Task: estimate the GFN1-xTB (tight binding) result for moissanite-6H (carborundum) (P63mc starting geometry (form 2)).
Answer: ΔE relative to R3m -1.34 meV/atom

Task: estimate the DFT (r2SCAN) result for indium(II) telluride (InTe) [P6₃/mmc] (remark: doubtful: it includes the strain energy of another functional's geometry).
Answer: ΔE relative to R3m 93.56 meV/atom

Q: What does AM05+SOC give for cubic barium metatitanate [Pm3̄m] (remark: doubtful: it includes the strain energy of another functional's geometry)?
A: The ΔE relative to R3m is 8.10 meV/atom.

Q: What does SevenNet-l3i5 (machine-learned potential) give for cubic SrTiO3 [Pm-3m]?
A: The ΔE relative to R3m is 1.38 meV/atom.

Q: What does DFT (r2SCAN) give for wurtzite ZnS [P63mc] (started as wurtzite)?
A: The ΔE relative to R3m is 1.49 meV/atom.

Task: estimate the PET-MAD-S 1.6 (machine-learned potential) result for tin monocarbide (SnC) [P6₃mc] (P63mc starting geometry (form 1)).
Answer: ΔE relative to R3m -0.21 meV/atom

Q: What does GFN1-xTB (tight binding) give for zinc-blende SiSn?
A: The ΔE relative to R3m is 103.3 meV/atom.

Task: estimate the DFT-PBE result for 2H-tungsten(IV) sulfide [P6₃/mmc] (remark: doubtful: it includes the strain energy of another functional's geometry).
Answer: ΔE relative to R3m -1.25 meV/atom

Q: What does DFT (r2SCAN) give for Cd₂SeTe [P3m1] (remark: doubtful: it includes the strain energy of another functional's geometry)?
A: The ΔE relative to R3m is 1.52 meV/atom.

Task: estimate the PBE+D3(BJ) result for ZnMgO₂ [P3m1].
Answer: ΔE relative to R3m -16.30 meV/atom

Q: What does PBE+D3(BJ) give for gallium monoselenide (GaSe) [Fm3̄m] (remark: doubtful)?
A: The ΔE relative to R3m is 134.0 meV/atom.